compound	case	method	remark	calculated mean energy of the second-lowest minority-spin Si p level in the gap (above the valence band edge) [eV]	calculated bottom of the second-lowest minority-spin Si p level in the gap (above the valence band edge) [eV]	calculated top of the second-lowest minority-spin Si p level in the gap (above the valence band edge) [eV]	filling of the second-lowest minority-spin Si p level in the gap [%]	share on Si of the second-lowest minority-spin Si p level in the gap [%]
cubic BN (F-43m) doped with Si on 1.56% of the N sites (1.3×10²¹ cm⁻³)	non-SOC calculation, ordered array of charge-neutral dopants, undoped r2SCAN cell parameters, dopant point group 3m	r2SCAN meta-GGA	not checked against measurements; another form is close in energy, and other methods may prefer it	2.65	2.51	2.87	0.0	27